| crystal | space group | method | result |
|---|---|---|---|
| PdScLiGe | F4̄3m, no. 216 | HSE06 | theoretical direct gap Eg^dir 1.29 eV; theoretical band-gap energy (incl. SOC) 0.79 eV |
| Sc2RhPt5 | Pbam | r²SCAN | unscreened free-carrier plasma energy ħω_p 4.75 eV; minimum Drude plasma frequency over polarization directions 4.54 eV; lowest volume plasmon energy Ep 11.61 eV; αs (opaque sample) 41 %; fraction of daylight transmitted by a 10-nm-thick film 14 %; width of the hyperbolic region 0.00 eV |